crystal & case & functional & remark & ECoN in cation layer 1 from the surface (mean of both sides) & ECoN in cation layer 2 from the surface (mean of both sides) \\
\hline
substrate-free HfO$_{2}$ film with a thickness of 4 cation layers, cut parallel to the (010) plane of the polar Pca21 crystal & polar axis along c, in-plane lattice parameters relaxed, areas refer to the as-cut cell, clean surfaces & r2SCAN+rVV10 & not checked against measurements & 5.4 & 6.8 \\